Simulation summary

## Cs2LiCrBr6 (P-3m1), (10-10) surface plane, d_slab = 19.3 Å
r2SCAN meta-GGA results
magnetization M: 0.30 μB/atom

## FeCo3Pt4Ni6 (Pm)
HSE06 hybrid DFT results
remark: doubtful: it includes the strain energy of another functional's geometry
heat of formation: -0.20 eV atom⁻¹

## ordered In0.5Al0.5P0.25Sb0.75 (Cm), (0 1 0) surface plane, d_slab = 10.9 Å
DFT (PBEsol) results
IP: 4.90 eV

## HfVO4 (P2/c), neutral Li interstitial defect, periodic cell with 24 atoms
r2SCAN meta-GGA results
net spin magnetization integrated over the cell: 5 μ_B
highest spin magnetic moment among all atomic sites: 1.294 μ_B